ordered Ga0.75Al0.25P0.75As0.25 [Cm, No. 8], uniaxially strained by +3% along [010] | WC | harmonic average of the effective mass of holes over crystal directions: 0.183 m_0 | E_strain: 6.961 meV/atom | uniaxial stress (+ tensile, − compressive): 3.502 GPa
ordered Al0.875Ga0.125N [P3m1, No. 156] | PBEsol | harmonic average of the effective mass of holes over crystal directions: 0.794 m_0
ordered Ge1.5Si1.5N4 [C2, No. 5], +1.6% (001) biaxial strain, out-of-plane dimension fixed | PBEsol (remark: doubtful) | harmonic average of the effective mass of holes over crystal directions: 1.455 m_0
titania (TiO2) [P4_2/nmc, No. 137] | mBJ (remark: doubtful) | harmonic average of the effective mass of holes over crystal directions: 1.545 m_0 [experimental value: TiO2 (anatase, I41/amd): hole mass 0.8 m_e (298 K)]
ordered ZnS0.75Se0.25 [Pm, No. 6] | r2SCAN | harmonic average of the effective mass of holes over crystal directions: 0.427 m_0
BiSbSeTe2, two-dimensional (2D) nanosheet, strained +3% along both in-plane axes | r2SCAN+D3(BJ) | harmonic average of the effective mass of holes over crystal directions: 0.592 m_0 | E_strain: 13.93 meV/atom | avg. in-plane σ2D (tension > 0): 2.315 N/m
ordered In0.5Al0.5Sb [P-4m2, No. 115], +3% shear, axes [001] and [110] | PBE | harmonic average of the effective mass of holes over crystal directions: 0.114 m_0 | E_strain: 2.852 meV/atom | shear stress σs: 0.913 GPa
AgHg2GaS4 [Pmn2_1, No. 31] | PBEsol | harmonic average of the effective mass of holes over crystal directions: 0.173 m_0